Simulation summary

[GGA-PBE] Fe2Ni (I4/mmm), (110) surface, 3.5 Å film: net magnetic moment μ = 2.2 μB/atom
[optB88-vdW] PtPdTe2Se2 (Pm), sheet, 2 layers (remark: doubtful): work function φ = 5.4 eV
[PBE+D3(BJ)] Zn2PBr (P3m1): elastic stiffness coefficient c44 = 6.14 GPa, Poisson's ratio (Hill) = 0.327
[GGA-PBEsol] monoclinic CGeSi₂(010) slab (Cm, no. 8), 5.2 Å slab: surface formation energy = 1.0 J m⁻²